[Boltzmann equation in PET-MAD, on a structure that the potential relaxed and DFT didn't] RbAgZnTe2 (Pnma), temperature: 300: Tr(κL)/3 at room temperature (BTE, ML interatomic potential) = 0.48 W/m-K, largest eigenvalue of the κl tensor at room temperature (MLIP + BTE) = 0.60 W/m-K, lowest directional lattice thermal conductivity at room temperature from the Boltzmann transport equation with a machine-learning interatomic potential = 0.39 W/m-K, ratio of maximum to minimum directional lattice thermal conductivity at room temperature from the Boltzmann transport equation with a machine learning interatomic potential = 1.51, isotopically pure mean κL at room temperature (MLIP, BTE) = 0.48 W/m-K, mode-averaged relative phonon linewidth ⟨Γ/ω⟩ (MLFF + BTE, 300 K) = 6.59 %
[r2SCAN, of the electrons alone, at long wavelengths] Mg₃MoAs₂S₂ (P6₃/mmc): birefringence magnitude = 1.015, index of refraction (n) = 3.416